We ran r2SCAN+SOC on a Ge dopant on a C site (site 6 of 6) in NbTa₂Si₃C₆ in P3m1, No. 156 (substituted fraction x = 1/24) and found that its substitution energy is 3.0 eV. We ran HSE06 on a Ga dopant on a Co site in NiCoB in Fdd2, No. 43 (substituted fraction x = 1/8) (remark: doubtful: it includes the strain energy of another functional's geometry) and found that its substitution energy is 0.0 eV. We ran PET-OMAD-S (machine-learned potential) on a Sb dopant on a Sn site in SnPb₄S₄Se in C2, No. 5 (substituted fraction x = 1/5) and found that its substitution energy is 0.8 eV. When a Ga dopant on a Zn site (next to 10 Zn) in Zn₁₁NiMg in P-1, No. 2 (substituted fraction x = 1/22) is calculated with r2SCAN+rVV10, the substitution energy is 0.3 eV. We ran HSE06 on an As dopant on an O site (site 1 of 4) in NiMgP₂O₇ in C2, No. 5 (substituted fraction x = 1/21) (remark: doubtful: it includes the strain energy of another functional's geometry) and found that its substitution energy is 7.4 eV. We ran BEEF-vdW on a Rh dopant on a W site in 2H-WSe₂ (substituted fraction x = 1/8) and found that its substitution energy is 2.1 eV. When substitutional Ge in alpha-Fe (substituted fraction x = 1/32) is calculated with PBEsol, the substitution energy is -0.6 eV. We ran r2SCAN+D3(BJ) on Zn substituting for Ru in RuB2 in Pmmn (1 in 8) and found that its substitution energy is 3.3 eV. When a Co dopant on a vanadium site in D022 Al₃V (substituted fraction x = 1/9) is calculated with r2SCAN, the substitution energy is 1.1 eV. When a Pb dopant on a Sb site (site 1 of 2) in BiSc₈Sb₅ in I-4, No. 82 (substituted fraction x = 1/10) is calculated with AM05 (remark: doubtful: it includes the strain energy of another functional's geometry), the substitution energy is 1.2 eV. When a Cl dopant on a Se site (site 2 of 4) in BiSb₃Se₄Te₂ in Cm, No. 8 (substituted fraction x = 1/12) is calculated with r2SCAN+D3(BJ), the substitution energy is -0.1 eV. We ran PBEsol on a Sb dopant on an Ir site in IrCa₄O₆ in R-3c, No. 167 (substituted fraction x = 1/4) and found that its substitution energy is -2.1 eV. We ran PBEsol on Co substituting for Cu in Cu2NiAsS4 in I-42m (1 in 8) and found that its substitution energy is -0.1 eV. We ran SCAN on Au substituting for Ag in Hf3Mn2Ag in P4/mmm (1 in 4) (remark: doubtful: it includes the strain energy of another functional's geometry) and found that its substitution energy is -1.3 eV. We ran HSE06 on In substituting for Zn in MgNi4Zn in F-43m (1 in 4) and found that its substitution energy is -0.3 eV. When a Br dopant on a Se site (site 2 of 3) in Ga₈TeSe₃S₄ in P1, No. 1 (substituted fraction x = 1/6) is calculated with mBEEF (remark: doubtful: it includes the strain energy of another functional's geometry), the substitution energy is 1.3 eV. We ran vdW-DF3-opt1 on a Li dopant on a Pd site (next to 11 Ag and 1 Pd) in Ag₁₃Pd₃ in Amm2, No. 38 (substituted fraction x = 1/6) (remark: doubtful: it includes the strain energy of another functional's geometry) and found that its substitution energy is -0.4 eV. When a Nb dopant on a Ta site in VTaO₅ in Pnma, No. 62 (substituted fraction x = 1/4) is calculated with PBEsol, the substitution energy is 0.7 eV. When a Si dopant on a Ga site (site 3 of 4) in AlGa₄PSb₄ in R3m, No. 160 (substituted fraction x = 1/12) is calculated with r2SCAN+SOC (remark: doubtful: it includes the strain energy of another functional's geometry), the substitution energy is 1.5 eV. When a Cd dopant on an Au site in Zn₂AuY₃ in P-3m1, No. 164 (substituted fraction x = 1/6) is calculated with r2SCAN+rVV10, the substitution energy is 1.1 eV. We ran PBEsol on a vanadium dopant on a Sn site in Ruddlesden–Popper Sn₂Ba₃O₇ (substituted fraction x = 1/4) and found that its substitution energy is -2.0 eV. We ran r2SCAN+rVV10 on a Bi dopant on a Te site (site 3 of 3) in Nb₂Hf₂S₅Te₃ in Pm, No. 6 (substituted fraction x = 1/6) and found that its substitution energy is 1.4 eV. We ran PBEsol on a Ge dopant on a vanadium site in alpha-V₂O₅ (substituted fraction x = 1/8) and found that its substitution energy is 5.0 eV. We ran PET-OMAD-S (machine-learned potential) on a Cd dopant on an In site (site 1 of 2) in Al₄In₂N₃P₃ in P1, No. 1 (substituted fraction x = 1/4) and found that its substitution energy is 0.0 eV. We ran PBEsol on Ta substituting for Mo in Ti3Mo2Ni in P4/mmm (1 in 8) and found that its substitution energy is 0.4 eV. We ran MACE-MPA-0 (machine-learned potential) on a Mn dopant on a Cr site in A15 Cr₃Si (substituted fraction x = 1/24) and found that its substitution energy is 0.0 eV. We ran rVV10 on Sn substituting for Al in V2Ir3Al in P4/mmm (1 in 4) (remark: doubtful: it includes the strain energy of another functional's geometry) and found that its substitution energy is 2.5 eV. We ran PBEsol on a Si dopant on an As site in Pt₂BaAs₂ in I4/mmm, No. 139 (substituted fraction x = 1/10) and found that its substitution energy is -0.2 eV. When a Nb dopant on a Zr site in ZrRb₂Cl₂I₄ in C2/m, No. 12 (substituted fraction x = 1/4) is calculated with PBEsol, the substitution energy is 2.7 eV. When a Cu dopant on a Co site in Co₃MnHf₂ in R-3m, No. 166 (substituted fraction x = 1/12) is calculated with MACE-MPA-0 (machine-learned potential), the substitution energy is 0.6 eV. When a Se dopant on an O site (next to 4 Y) in MoY₆O₁₂ in R-3, No. 148 (substituted fraction x = 1/36) is calculated with r2SCAN, the substitution energy is 5.9 eV. When As substituting for N in Sc3AlN2 in P63/mmc (1 in 16) is calculated with PBEsol, the substitution energy is 4.2 eV.